First-principles data

CsGaTe2 (space group C2/c, #15) by r2SCAN+rVV10 => nearest neighbours (Ga–Te) 2.60 Å, nearest neighbours (Cs–Te) 3.80 Å
UH4C8O6 (space group P-1, #2) by r2SCAN+rVV10 => nearest neighbours (H–C) 1.08 Å, nearest neighbours (C–O) 1.26 Å, nearest neighbours (C–C) 1.38 Å, nearest neighbours (U–O) 1.78 Å
melilite-type Eu2Be2SiO7 by DFT-r2SCAN => nearest neighbours (Be–O) 1.56 Å, nearest neighbours (Si–O) 1.63 Å, nearest neighbours (Eu–O) 2.32 Å
Na2Pb3HfS6 (space group C2/m, #12) by DFT-r2SCAN => nearest neighbours (Hf–S) 2.56 Å, nearest neighbours (Pb–S) 2.84 Å, nearest neighbours (Na–S) 2.86 Å
Pr2Mn3Cu9P7 (space group P-6, #174) by DFT-r2SCAN => nearest neighbours (Cu–P) 2.33 Å, nearest neighbours (Mn–P) 2.47 Å, nearest neighbours (Pr–P) 2.97 Å
Pd5Ag4 (space group I4/mmm, #139) by DFT-r2SCAN => nearest neighbours (Pd–Pd) 2.75 Å, nearest neighbours (Pd–Ag) 2.81 Å
NiAsP (space group P21/c, #14) by DFT-r2SCAN => nearest neighbours (Ni–P) 2.24 Å, nearest neighbours (As–P) 2.33 Å
Cs2RbKV2O7 (space group C2/m) by DFT-r2SCAN => nearest neighbours (V–O) 1.68 Å, nearest neighbours (K–O) 2.68 Å, nearest neighbours (Rb–O) 2.99 Å, nearest neighbours (Cs–O) 3.02 Å
CaIn2Te4 (space group I422, #97) by r2SCAN+rVV10 => nearest neighbours (In–Te) 2.81 Å, nearest neighbours (Ca–Te) 3.46 Å
Ba4GaSi3 (space group Pmm2, #25) by DFT-r2SCAN => nearest neighbours (Si–Si) 2.52 Å, nearest neighbours (Ga–Si) 2.56 Å, nearest neighbours (Ba–Si) 3.42 Å, nearest neighbours (Ba–Ga) 3.44 Å
Na3Cr2SbTe6 (space group C2/m, #12) by r2SCAN+rVV10 => nearest neighbours (Cr–Te) 2.79 Å, nearest neighbours (Sb–Te) 3.01 Å, nearest neighbours (Na–Te) 3.09 Å
TiCuZn6 (space group P4/mmm, #123) by DFT-r2SCAN => nearest neighbours (Cu–Zn) 2.59 Å, nearest neighbours (Zn–Zn) 2.59 Å, nearest neighbours (Ti–Zn) 2.70 Å